First-principles data

LAK on r²SCAN geometries gives an O atom (bonded to 2 In and 1 Ga; 2.58 Å from the defect) at interstitial H (charge -1; as H on metal; nearest metals Ga at 1.8 Å, In at 2.1 Å, Zn at 2.6 Å, Zn at 2.7 Å and In at 3.0 Å) in amorphous In-Ga-Zn oxide (In:Ga:Zn = 2:1:1) (remark: such values missed their lab check; a learned potential made the glass; usually not the lowest form at this charge) a ¹⁷O C_Q of 3.85 MHz.
HSE06 on r²SCAN geometries predicts that an O atom (bonded to 1 In, 1 Ga and 1 Zn; 2.98 Å from the defect) at interstitial H (charge +1; as a hydroxyl; nearest metals Ga at 2.4 Å, In at 2.6 Å, Zn at 3.2 Å, Zn at 3.4 Å and Ga at 3.8 Å) in InGaZnO4 in a low-density amorphous state at 5.24 g/cm³ (remark: such values missed their lab check; a learned potential made the glass; the structure isn't a minimum in HSE06) has a ¹⁷O C_Q of 6.24 MHz.